RPBE//rev-vdW-DF2 predicts that the dissociation of adsorbed SiCl into adsorbed Cl and Si on Co(0001) has an energy barrier for the surface reaction from the adsorbed initial state of 0.75 eV.

optB88-vdW//rev-vdW-DF2 predicts that the reaction CHNH* → HCN* + H* on Si-terminated MnP-type RhSi(011) (axes b < a < c) (remark: the same calculation in rev-vdW-DF2 missed its lab check) has an energy barrier for the surface reaction from the adsorbed initial state of 1.46 eV.

RPBE//rev-vdW-DF2 gives MoO2(C2H4)Cl* → MoO2Cl* + C2H4* on Mo(110) an energy barrier for the surface reaction from the adsorbed initial state of 0.63 eV.

rev-vdW-DF2 predicts that the surface dissociation step CH3CHNCH3* + * → CH3CNCH3* + H* on Al/Ir-terminated IrAl(110) (remark: this method missed its lab check) has an energy barrier for the surface reaction from the adsorbed initial state of 0.50 eV and an apparent activation barrier, referenced to the gas-phase reactant of -0.98 eV.

r²SCAN+rVV10//rev-vdW-DF2 predicts that the elementary step cyclo[CH2CH2CH2CH2CH]* → cyclo[CH2CH2CH2CHCH]* + H* on the Ru(10-11) surface (remark: the same calculation in rev-vdW-DF2 missed its lab check) has an energy barrier for the surface reaction from the adsorbed initial state of 0.13 eV.

r²SCAN+rVV10//rev-vdW-DF2 gives cleavage of fluorine from surface-bound SiF3I, with SiF2I and F both staying adsorbed, on Mo3Si(110) terminated by silicon (remark: the same calculation in rev-vdW-DF2 missed its lab check; DFT didn't follow the whole path) an energy barrier for the surface reaction from the adsorbed initial state of 0.86 eV and an apparent activation barrier, referenced to the gas-phase reactant of 0.33 eV.

r²SCAN+rVV10//rev-vdW-DF2 gives the surface dissociation step CH3NH* + * → CH3N* + H* on Co/Si-terminated CoSi2(110) (remark: the same calculation in rev-vdW-DF2 missed its lab check) an energy barrier for the surface reaction from the adsorbed initial state of 1.15 eV.

optB88-vdW//rev-vdW-DF2 predicts that AlH2(acac)(ads) → AlH2(ads) + acac(ads) on Ir(111) (acac: acetylacetonate) (remark: the same calculation in rev-vdW-DF2 missed its lab check; a bond is so stretched that an adsorbate may be little more than its pieces; the path may rise further; the barrier may be far too high, as the path may not begin at the reactant's lowest pose; only an estimate, as no saddle converged) has an energy barrier for the surface reaction from the adsorbed initial state of 3.56 eV.

rev-vdW-DF2 predicts that the surface reaction Al(N(CH3)2)I(ads) → AlI(ads) + N(CH3)2(ads) on aluminum-terminated Al3Ti(110) (remark: this method missed its lab check) has an energy barrier for the surface reaction from the adsorbed initial state of 1.00 eV.

rev-vdW-DF2 predicts that the reaction CCHCHCO* → CCHCHC* + O* on Ni(111) (remark: this method missed its lab check) has an energy barrier for the surface reaction from the adsorbed initial state of 1.09 eV.

optB88-vdW//rev-vdW-DF2 predicts that the surface dissociation step CHNH2* + * → CHNH* + H* on Si/Ti-terminated Ti5Si3(0001) (remark: the same calculation in rev-vdW-DF2 missed its lab check; the program warned about an electronic state) has an energy barrier for the surface reaction from the adsorbed initial state of 1.15 eV.

RPBE//rev-vdW-DF2 predicts that the reaction Al(Me-amd)Cl* → Al(Me-amd)* + Cl* on Al/Rh-terminated RhAl(110) (Me-amd: N,N'-dimethylacetamidinate) has an energy barrier for the surface reaction from the adsorbed initial state of 0.08 eV.